Computed values

interstitial hydrogen near the interface between GeO2 and Ge(001), 4.2 Å into the Ge from interface 1, bonded to 2 Ge at charge +1, bonded to 1 Ge at charge -1 by HISS (remark: one site in one model; shallow levels aren't counted; its rebonding leaves an atom further out short of a bond) → stable charge with the Fermi level at the VBM of Ge 1 e, stable charge with the Fermi level at the CBM of Ge -1 e